Simulation summary

With r²SCAN+SOC, we obtain for a substitutional Zn impurity at the In site in Y3Ru2In (No. 123) (1 out of 4) an electronic DOS in a window of about ±0.4 eV centered on the Fermi energy of 0.525 states/eV per atom.